* hexagonal actinium platinum silicide (Ac$_3$Pt$_5$Si) (P-62m): r²SCAN with spin-orbit coupling r2SCAN mean spin splitting at E$_F$ 65 meV